First-principles data

| Crystal | Case | Functional | Remark | E_rel (reference: AbA BcA stacking) [meV per unit cell] | Interlayer spacing d (between the facing atomic planes) [angstrom] | Electrostatic potential step Δφ across the slab (vacuum above minus below) [mV] | Interlayer shear mode frequency in the rigid-layer approximation [cm-1] | Interlayer breathing mode frequency in the rigid-layer approximation [cm-1] |
|---|---|---|---|---|---|---|---|---|
| bilayer of PtSSe (Se-Pt-S from the bottom) on H-MoTe2 in AbA CaB stacking | registry given bottom first, anions in caps, strained to a shared lattice constant a | LDA | not checked against measurements | 4.27 | 3.093 | -762.8 | 18.1 | 26.8 |